Simulation summary

At the r2SCAN ΔSCF level, an In atom (with a share of the trapped electrons; neighbours O at 2.04, 2.05, 2.23, 2.35 and 2.49 Å; nearest metal Ga at 3.00 Å; 2.1 Å from the defect) at an O vacancy (charge 0; the missing O was bonded to 2 In and 2 Zn; nearest metals Zn at 1.7 Å, In at 1.9 Å, In at 2.1 Å, Zn at 2.6 Å and Zn at 3.2 Å) in a-InGaZnO4 obtained at a quenching rate of 270 K ps⁻¹ (remark: not checked against measurements; a learned potential made the glass) shows a core-level In 3d binding-energy shift (relative to its element's mean in the defect-free film) of 0.13 eV.
According to r2SCAN+rVV10, Hf(NEt2)4 adsorbed on amorphous SiO2 with 2.1 OSiMe3 and 2.1 OH per nm² (coverage 0.69 per nm², intact) (remark: one small patch, and a learned potential made the glass; the surface is metastable, as it has a lower form) has a deformation energy of the surface of 0.07 eV, a deformation energy of the adsorbate of 0.03 eV, an interaction energy of the deformed adsorbate and surface of -1.04 eV and a nonlocal dispersion term of the adsorption energy of -0.84 eV.
At the HSE06 level, a Zn–Sn defect pair (Zn_Si–Sn_Si) in Si-I (charge -1, spin 1/2, about C3v symmetry, nucleus: Si with 4 Si at 2.35 to 2.36 Å, 5.99 Å from the atom with the most spin, mean of 3 alike) shows a net spin on the atom (in its Voronoi cell) of 0.013 electrons, a net s spin on the atom (in its PAW sphere) of 0.001 electrons, a net p spin on the atom (in its PAW sphere) of 0.005 electrons and a net d spin on the atom (in its PAW sphere) of 0.001 electrons.
According to CCSD(T)//ωB97X-D3(BJ), the gas-phase dissociative ionization e⁻ + InMe3 → InMe2⁺ + CH3 + 2 e⁻ (remark: not checked against measurements) has a thermochemical threshold energy at 0 K of 8.57 eV.
At the ωB97M-V//ωB97X-D3(BJ) level, the gas-phase ion-pair formation e⁻ + n-C6H14 → CH3CH2CH2CH2CH2⁺ (rearranged) + CH3⁻ + e⁻ (parent molecule: hexane) (remark: not checked against measurements) shows a thermochemical threshold energy at 0 K of 10.57 eV.
According to rev-vdW-DF2, an ordered monolayer of the thiol C12H10S (R-SH → RS* + H*, R = biphenyl-4-yl, H* on a surface anion) on clean anatase TiO2(101) surface (3.45 × 10¹⁴ molecules/cm², 2 per cell) (remark: not checked against measurements; protons moved, so the layer isn't quite the equation's product) has a reaction energy per molecule (from the uncoated surface and the gas, negative if favourable) of -1.27 eV and a reaction energy per area (from the uncoated surface and the gas, negative if favourable) of -4.4 eV/nm².
According to r²SCAN, a H–C defect pair (H_i–C_O) in alpha-Al2O3 (charge +1, C1 symmetry, atom: the defect's C, with 1 H, 1 O and 4 Al as neighbours) has a single-atom (Einstein) wavenumber (stiffest axis, with all other atoms held) of 1076 cm-1, a single-atom (Einstein) wavenumber (middle axis, with all other atoms held) of 756 cm-1 and a single-atom (Einstein) wavenumber (softest axis, with all other atoms held) of 476 cm-1.
According to transition-state theory on r2SCAN+rVV10, the reaction Si-CH3 + H2O → Si-OH + CH4 of one molecule with one Si-CH3 bond in porous organosilicate glass (SiCOH) with two methyl groups to three Si (modelled as Si27C18O45H54) (at one 1.83 Å bond picked for a low transition state, with the attacked Si bonded to 3 O and 1 C, and the leaving C to 3 H and 1 Si at angles of 110°, 110° and 112° to the bond) (remark: not checked against measurements; the glass is a bond-switching model; may be several orders of magnitude too high; no tunnelling or back reaction) has a log10 of the rate constant in s⁻¹ (once the molecule is beside the bond, 25 °C) of -20.7 and a log10 of the rate per bond in s⁻¹ (in equilibrium with the gas at 1 bar, 25 °C) of -21.7.